Computed values

Task: estimate the HSE result for B2 CoFe (space group Pm-3m) (remark: without LO-TO splitting).
Answer: highest Γ-point phonon frequency 276 cm⁻¹

Task: estimate the LDA result for YAuS2 (space group R-3m).
Answer: atomic volume 24.8 A^3/atom

Q: What does GGA-PBEsol give for ScAlWO6 (space group P-31c)?
A: The atomic volume is 10.4 A^3/atom.

Task: estimate the r²SCAN result for ordered CdSn0.5Si0.5As2 (space group I-42m) (uniaxial strain ε = +3.6% along [100]).
Answer: cell length c 12.16 Å, calculated density 5.289 g/cm³, average nearest-neighbor distance ⟨d_NN⟩ 2.486 Å, shortest As–neighbor distance in the first coordination shell 2.391 Å, longest As bond length in the first coordination shell 2.682 Å and mean transverse strain ε_trans -1.243 %

Q: What does HSE give for BaIrRhC2 (space group I-4m2)?
A: The atomic volume is 15.9 A^3/atom.

Task: estimate the HSE result for wurtzite zinc telluride (under biaxial strain of +1% in the (11-20) plane).
Answer: lowest ω_opt(Γ) (< 0 if imaginary) 43.81 cm⁻¹

Q: What does HISS give for CoNi7 (space group Fm-3m)?
A: The net magnetic moment μ is 1.02 Bohr magnetons per atom.

Task: estimate the HSE12+SOC result for ordered Y3Al0.5Ga0.5C (space group Fm-3m).
Answer: B_0 86 GPa

Task: estimate the evGW0@r2SCAN result for ordered In0.6Ga0.2Al0.2N (space group R3m) ((10-10) in-plane biaxial strain of +3%, no out-of-plane cell relaxation).
Answer: calculated band gap 0.59 eV

Task: estimate the GGA-PBEsol result for SrSc2TiO6 (space group P-3m1) (on the lattice of SrSc2HfO6).
Answer: calculated minimum direct band gap 1.897 eV

Task: estimate the PBEsol+DMFT result for Mg2NiN2 (space group C2/m) (under biaxial strain of +3% in the (001) plane).
Answer: largest lasting magnetic moment of any d shell in the paramagnetic regime 0.057 μ_B, max. instantaneous d moment 1.056 μ_B and mass enhancement factor 1.252

Task: estimate the rSCAN result for TaNbWSi6 (space group Fmm2).
Answer: calculated band gap 0.00 eV

Q: What does HSE give for BaSnF6 (space group R-3m)?
A: The calculated density is 4.974 g/cm³, the average nearest-neighbor distance ⟨d_NN⟩ is 2.079 Å, the lattice parameter a is 7.559 Å, the cell length c is 7.490 Å and the average Sn-site bond length (6 nearest neighbors) is 1.974 Å.

Q: What does r²SCAN give for 15R-SiC (space group R3m) (-0.8% biaxial strain in the (11-20) plane) (remark: without LO-TO splitting)?
A: The highest Γ-point phonon frequency is 963 cm⁻¹.
In experiments on unstrained SiC (15R, R3m), the highest zone-centre phonon is 965 cm⁻¹ (Raman).

Q: What does HSE give for Ca2MgCo2 (space group Immm) (remark: doubtful: the run may have ended in a false, metastable or unconverged electronic or spin state; without LO-TO splitting)?
A: The highest Γ-point phonon frequency is 241 cm⁻¹.

Q: What does r²SCAN give for BaSr2NiSi2O8 (space group P-3m1) (remark: doubtful)?
A: The electron effective mass m* is 4.30 mₑ.